{"formula": "AsS3Tl3", "sg": "R3m, no. 160", "case": "under +4.5% shear between [0001] and [11-20]", "xc": "DFT-PBEsol", "effective mass of electrons [m₀]": 0.31}
{"formula": "LaAsIn2O6", "sg": "P-3m1", "xc": "WC", "effective mass of electrons [m₀]": 1.02}
{"formula": "Li4O10Si2TiZr", "sg": "P4mm, no. 99", "case": "biaxially strained by -1.2% in the (001) plane", "xc": "LAK", "effective mass of electrons [m₀]": 2.39}
{"formula": "HfO8SiSn2", "sg": "P2, no. 3", "case": "constrained to the Sn2GeSiO8 lattice", "xc": "DFT (r2SCAN)", "effective mass of electrons [m₀]": 0.38}
{"formula": "lead hafnate", "sg": "I4/m, no. 87", "xc": "mBJ", "effective mass of electrons [m₀]": 0.47}
{"formula": "Al2PAs", "sg": "R3m", "xc": "DFT-PBE", "effective mass of electrons [m₀]": 0.33}
{"formula": "B2NP", "sg": "P3m1, no. 156", "xc": "SCAN", "effective mass of electrons [m₀]": 0.41}
{"formula": "AgAsSr", "sg": "P42/mmc, no. 131", "xc": "DFT (LDA)", "effective mass of electrons [m₀]": 0.15}
{"formula": "Bi2GeTe4", "sg": "R-3m, no. 166", "case": "under 3 GPa pressure", "xc": "DFT-PBE", "effective mass of electrons [m₀]": 0.07}
{"formula": "Bi5SbS9", "case": "sheet", "xc": "DFT (LDA)", "effective mass of electrons [m₀]": 0.15}
{"formula": "GeN8SiSn2Zn4", "sg": "P1, no. 1", "case": "biaxially strained by -3% in the (001) plane", "xc": "PW91", "effective mass of electrons [m₀]": 0.17}
{"formula": "Ag2Nb4O11", "sg": "C2/m, no. 12", "xc": "rev-vdW-DF2", "remark": "doubtful", "effective mass of electrons [m₀]": 1.29}
{"formula": "Li2NbO6Ta", "sg": "R-3, no. 148", "case": "under 8 GPa pressure", "xc": "DFT-PBEsol", "effective mass of electrons [m₀]": 0.63}
{"formula": "strontium stannate", "sg": "Imma, no. 74", "xc": "DFT-PBE", "effective mass of electrons [m₀]": 0.35}
{"formula": "Mg2CdZn3O6", "sg": "P3m1", "case": "+2% biaxial strain in the (11-20) plane", "xc": "DFT-PBE", "effective mass of electrons [m₀]": 0.21}
{"formula": "Sn4S2SeTe", "sg": "Pm", "xc": "r2SCAN+rVV10", "effective mass of electrons [m₀]": 0.28}
{"formula": "HfO9Pb3Ti2", "sg": "Pm, no. 6", "xc": "DFT-PBEsol", "remark": "doubtful", "effective mass of electrons [m₀]": 1.04}
{"formula": "cubic perovskite strontium zirconate", "xc": "DFT (LDA)", "effective mass of electrons [m₀]": 0.47}
{"formula": "NaLiS2", "sg": "P3m1", "case": "P3m1 order with 75% unlike pairs", "xc": "PBE+D4", "effective mass of electrons [m₀]": 0.42}
{"formula": "Pb2ZrTiO6", "sg": "Pmm2", "case": "+2% uniaxial strain along [001]", "xc": "DFT-PBE", "remark": "doubtful", "effective mass of electrons [m₀]": 1.19}
{"formula": "Mo2SSe3", "sg": "P3m1", "case": "+4.5% shear strain between [1-100] and [11-20]", "xc": "PBE+D3(BJ)", "remark": "doubtful", "effective mass of electrons [m₀]": 0.57}
{"formula": "MgPbSSe", "sg": "P-6m2, no. 187", "xc": "DFT-PBEsol", "effective mass of electrons [m₀]": 0.40}
{"formula": "Ta3VS10", "sg": "Pm", "xc": "DFT (LDA)", "effective mass of electrons [m₀]": 1.60}
{"formula": "LaO8TaTi2", "sg": "I-4m2, no. 119", "xc": "DFT-PBE", "effective mass of electrons [m₀]": 1.09}